First-principles data

* Zr substituting for Mo adjacent to V_Te in free-standing monolayer 2H-MoTe2: HSE (remark: not checked against measurements) formation energy when neutral (from hcp Zr, bcc Mo and solid Te) 1.23 eV
* the first intermediate in the aqueous cleavage of the Si-O bond of Si(OH)2F-OSiH3 (a cluster model of SiO2) by water (helped by H3PO4), 3 further explicit waters, etchant at 1 mol/L, associative path; at this point: adduct: B3LYP-D4/C-PCM Si-O bond distance (bond to the leaving group) 1.640 Å
* Zr–N bond cleavage in Zr(OH)3-NH2 (a cluster model of an oxidized zirconium nitride surface) by OH⁻ in aqueous solution, 3 further explicit waters, etchant at 1 mol/L, hydrolysis: LC-ωPBE-D3(BJ)/SMD//B3LYP-D4 (remark: this method missed its lab check; the change with temperature is unreliable; the metal has fewer neighbors than in many solids, so may react far more easily than its film; the metal may hold too few waters; ωB97M-V's barriers on metals are below measured ones) common logarithm of the transition-state theory (TST) rate per bond per second in 1 molar etchant at 80 °C 6.5
* Si at the coincidence interface of Rh(111) with two sheets of graphene, substituting on the most open Rh site, one solute atom per 0.81 nm², matched at 13:16 surface cells, rotated by 13.9°, graphene strained by -1.6% and -1.6%: r2SCAN+rVV10 (remark: not checked against measurements; an idealized interface, with no sites tried inside the graphene) E_seg vs. substitutional solute in bulk Rh (E_seg < 0: segregation favored) -0.54 eV
* uncovered (0001) face of ruthenium, Cl atom (bonded to 3 Ru of the surface) of reacted BCl3 (split into BCl2 (on Ru) and Cl (on Ru)), coverage 0.99 per nm²: r2SCAN+rVV10 (remark: other products may be lower) shortest Cl–Ru bond length to the surface 2.46 Å, Cl-Ru bond length to surface (max) 2.49 Å, height h above the top non-H atom of the adsorbate-free slab 1.9 Å
* amorphous InGaZnO4 generated with a cooling rate of 270 K/ps, O atom (bonded to 2 In and 1 Zn; to 2 In, 1 Ga and 1 Zn without the defect; 2.74 Å from the defect) at an O vacancy (charge +2; the missing O was bonded to 1 In, 1 Ga and 1 Zn; nearest metals Ga at 1.7 Å, Zn at 2.4 Å, In at 2.9 Å, Zn at 3.1 Å and In at 3.6 Å): r²SCAN (remark: not checked against measurements; a learned potential made the glass; the structure isn't a minimum in HSE06; without the cell's charged background, about 0.2 eV higher per unit of positive charge; with the core hole its sign may differ) initial-state O 1s core-level binding energy shift relative to the O average in the defect-free film -0.69 eV, ΔEB(O 1s, initial state) with respect to the same site in the defect-free cell -0.59 eV
* paratellurite (tellurium dioxide), As-for-Te substitution: r2SCAN with HSE06 band edges (remark: the host's gap may be too narrow; this method missed its lab check) E(+1/-1) - E_VBM 1.39 eV, E_CBM - E(+1/-1) 2.77 eV
* the reaction C2H2* → 2 CH* on Co/Si-terminated CoSi(100): r2SCAN+rVV10//rev-vdW-DF2 (remark: the same calculation in rev-vdW-DF2 missed its lab check; the slab's lower magnetic state isn't used) ETS − EIS, with the adsorbed reactant as initial state 1.25 eV, transition-state level on the energy profile, with the gas-phase reactant as zero -1.01 eV
* TiSi2 (Cmcm), stoichiometric crystal: r2SCAN + transition-state theory with r2SCAN vibrations (remark: this method missed its lab check on diffusion in compounds; leaves out a mechanism that could be faster; a lower path may exist) Ea of Si net-transport diffusivity (not tracer) at 300 °C, ∥ c 1.18 eV, log10 of the mass-transport (non-tracer) diffusion coefficient of Si along the c axis in cm²/s at 100 °C -18.4, log10 of the mass-transport (non-tracer) diffusion coefficient of Si along the c axis in cm²/s at 300 °C -12.9, log10 of the mass-transport (non-tracer) diffusion coefficient of Si along the c axis in cm²/s at 400 °C -11.3, Arrhenius pre-exponential term for net Si transport diffusivity along [001], not tracer diffusivity 0.003 cm²/s, activation volume of the non-tracer, net-transport diffusivity of Si in the [001] direction 0.81 atomic volumes
* Ta on Mo(100) in pseudomorphic registry: GGA-PBEsol (remark: the same calculation in r2SCAN+rVV10 missed its lab check on wetting) layer 1 addition energy per atom, relative to the equilibrium bulk metal (negative: wets) -0.33 eV, formation energy per atom of monolayer 2 relative to the unstrained bulk metal -0.12 eV, formation energy per atom of monolayer 3 relative to the unstrained bulk metal -0.13 eV, Δγ = (EML/sub − E_sub − N E_bulk)/A -0.54 J/m^2, Eb per atom at 1 ML vs. free atoms (positive = bound) 9.26 eV, ΔE_bury per atom (first ML beneath one substrate layer) 0.13 eV
* a-Si3N4 with 4.3 NH2/nm² and 4.3 NH/nm², reaction [C6H4N3]* + Mo(CO)6 → [C6H4N3]Mo(CO)5* + CO at a full inhibitor layer of benzotriazole (bound by benzotriazole + NH2* → C6H4N3* + NH3; 3.4 per nm²), less one molecule per cell,, 1.16 nm² cell: ωB97M-V//r2SCAN+rVV10 (remark: not checked against measurements; an unconfirmed saddle; its edge-sharing tetrahedra may be unusually reactive; one patch of a glass that a learned potential made; the slab has a lower form) transition-state energy referenced to the reactants at infinite separation 0.49 eV, ΔE‡ (from the adsorbed state) 1.26 eV
* the gas-phase dissociative ionization e⁻ + NiCl2(OH2) → NiCl(OH2)⁺ + Cl + 2 e⁻: B2GP-PLYP-D3(BJ)//ωB97X-D3(BJ) (remark: not checked against measurements) 0 K thermochemical threshold energy 11.37 eV
* Si0.5Ge0.5(100)-(2×1), with one H on each dimer atom, reaction Si-H* + SiMe3(NMe2) → Si-NMe2* + SiHMe3 (SiMe3(NMe2) = (dimethylamino)trimethylsilane), 1.22 nm² cell: optB88-vdW//r2SCAN+rVV10 (remark: not checked against measurements; one random arrangement of the alloy) ΔE, separated reactants → adsorbed products -0.55 eV, energy of the separated products relative to the separated reactants -0.17 eV, gaseous product desorption energy 0.38 eV
* Al/V co-substituted anatase TiO2 with 1 Al and 1 V on the Ti sublattice per 8 f.u., lowest arrangement found, stress-free, space group P2, the ideal anatase cell's axes a ≤ b: r2SCAN+rVV10 (remark: this method missed its lab check; functionals disagree on whether it's polar; the cell is polar, so this may be a frozen ferroelectric's response) soft-mode wavenumber along a 54 cm^-1, b-axis soft-mode frequency 54 cm^-1, soft-mode frequency ωs in the c direction 54 cm^-1, soft-mode fraction of the ionic dielectric tensor component ε_ion,aa 0.22, soft-mode fraction of the ionic dielectric constant along b 0.22, fractional soft-mode contribution to ε_ion along c 0.12
* gas-phase ligand exchange Ru(C2H5)Cp(CO)2 + BH3 → RuHCp(CO)2 + BH2CH2CH3: ωB97X-D3(BJ) change in entropy from reactants to products at 298 K and 1 bar 37.8 J/(mol K), vibrational zero-point term in ΔrH 1.6 kJ mol⁻¹
* 2H-tungsten diselenide, Ca-for-W substitution: r2SCAN+rVV10 with HSE06 band edges ZPL energy for hole capture by the -2 charge state 1.05 eV, Franck-Condon shift dFC for capture of a hole by a center of charge -2 0.04 eV, emission FWHM at room temperature for hole capture in charge state -2 0.11 eV
* FE Hf0.5Zr0.5O2(111) (Pca2_1) between (111)-oriented platinum plates with no voltage across them, 6 cation planes thick, ordered alloy, fcc Pt strained to fit the film, abrupt single-domain model, polarization counted from cubic fluorite, polarized from bottom to top, with one O vacancy just under cation plane 2 from the bottom (by its place in the cubic fluorite), on a site that is threefold in the bulk, one per 45 Å², neutral cell, planes counted from the interface that the polarization points away from: r2SCAN+rVV10 (remark: not checked against measurements; an electrode reconstructed; the defect is spread over several sites) average atoms-in-molecules (AIM) charge per cation in cation layer 1 2.59 e, average atoms-in-molecules (AIM) charge per cation in cation layer 2 2.67 e, average atoms-in-molecules (AIM) charge per cation in cation layer 3 2.67 e, average atoms-in-molecules (AIM) charge per cation in cation layer 4 2.67 e, average atoms-in-molecules (AIM) charge per cation in cation layer 5 2.67 e, average atoms-in-molecules (AIM) charge per cation in cation layer 6 2.57 e
* Cl on O's site in amorphous Ga-Zn oxide (Ga:Zn = 1:1), at an O site originally bonded to Ga at 1.92 Å, Ga at 1.96 Å, Zn at 2.00 Å, Zn at 2.21 Å, Fermi level at the conduction band minimum, against ½Cl2 and ½O2: HISS (remark: a learned potential made the glass; not checked against measurements; one site in one model) E_f (q = +1) 2.47 eV
* van der Waals heterostructure of monolayer PtSe2 on polar monolayer Ga2Se3 (α-In2Se3 structure), 1×1 on 1×1 cells, the polar layer strained to fit, the polar layer's dipole towards PtSe2, which lies on its fourfold side: rev-vdW-DF2 (remark: not checked against measurements) vacuum-aligned VBM (upper-side vacuum) -5.075 eV, conduction band edge with respect to the vacuum level above the slab -4.524 eV
* pair of neutral Si and Ge atoms in vacuum, lowest electronic state found, classical scattering by the repulsive part of the potential, Ge striking Si at rest, by laboratory energy: scalar-relativistic r2SCAN (remark: not checked against measurements) nuclear stopping cross-section εn at an incident energy of 359 eV 450 eV Å², nuclear stopping cross-section εn at an incident energy of 1076 eV 791 eV Å², nuclear stopping cross-section εn at an incident energy of 3586 eV 1360 eV Å², nuclear stopping cross-section εn at an incident energy of 10758 eV 1890 eV Å²
* the second transition state in the aqueous cleavage of the Si-N bond of Si(OH)3-NHSi(CH3)3 (a cluster model of SiCN) by H3PO4, 3 further explicit waters, etchant at 1 mol/L, associative path; at this point: Si-N breaks and H transfer: ωB97M-V/SMD//B3LYP-D4 WBI(Si–N_leaving) 0.22, IAO partial charge of the central Si 1.90 e, IAO partial charge of the leaving nitrogen atom -0.97 e
* freestanding (010)-oriented monoclinic Hf0.5Zr0.5O2 (P21/c) thin film with a thickness of 6 cation layers, Hf and Zr in alternate planes, with 1 NH3 taken up on each face per 27 Å² cell: r2SCAN+rVV10 (remark: the same calculation in HSE06 missed its lab check; sensitive to the arrangement of H; the k-mesh can miss a band edge) ionization energy from the bulk VBM at the surface with the higher vacuum level 6.67 eV, bulk-based ionization potential (IP) of the surface with lower E_vac 6.63 eV
* SO2Cl2 adsorbed on the clean Cu(111) surface, coverage 1.14 per nm², reacted: split into SO2 (on Cu) and 2 × Cl (on Cu), 2 S-Cl bonds opened: r2SCAN+rVV10 min. d(Cl–Cu), adsorbate Cl to surface Cu 2.34 Å, min. d(O–Cu), adsorbate O to surface Cu 2.02 Å
* zircon-type hafnium silicate, defect pair of an interstitial H atom and a F-for-O substitution, in its lowest form at each charge: r²SCAN (remark: not checked against measurements) lowest principal value of the force dipole tensor at defect charge q = 0 (positive when it dilates the crystal) -1.2 eV, middle principal value of the elastic dipole tensor Pij at q = 0 (positive = expands the crystal) 2.3 eV, largest eigenvalue of the defect force-dipole tensor at charge 0 (positive when the defect expands the lattice) 10.4 eV